First-principles data

According to r2SCAN+U, CuCr2O5 (space group C2/c) has a theoretical band gap of 0.0 eV.
According to r2SCAN+rVV10, C₄H₇BF₂N₂O₂ (space group P2₁/c) has a mean electron effective mass of 12.00 electron masses.
At the HSE level, Be4 Cl1 H7 (space group Pmn2₁) shows a theoretical band gap of 7.1 eV.
At the r2SCAN shifted to the HSE06 gap level, ZnGeF6 (space group P-31c) shows a refractive index at 589 nm (across c) of 1.47 and a refractive index at 589 nm (along c) of 1.48.
According to r2SCAN+rVV10, Sb1 Zn1 (space group P2₁/c) has an elastic constant (C11) of 113 GPa, an elastic constant (C12) of 9.1 GPa, an elastic constant (C13) of 47.5 GPa, an elastic constant (C22) of 94.3 GPa, an elastic constant (C23) of 24.9 GPa and an elastic constant (C33) of 96.2 GPa.
According to r²SCAN, Au3 Ir2 Zr3 (space group P6̄2m) has a resistivity times mean free path along worst axis of 18.2 ×10⁻¹⁶ Ω m².
According to r²SCAN, CaFe6Al6 (space group Immm) has a states at the Fermi level of 0.45 per eV per atom.
At the r²SCAN level, Ni2 Sr1 Zn2 (space group Fddd) shows a quadrupole coupling size (Ni) of 10.7 MHz, a highest NQR line (Ni) of 5.73 MHz, a field gradient Vzz (Zn) of 6.49 ×10²¹ V/m², a field gradient's asymmetry (Zn) of 0.72, a quadrupole coupling size (Zn) of 19.1 MHz and a highest NQR line (Zn) of 5.30 MHz.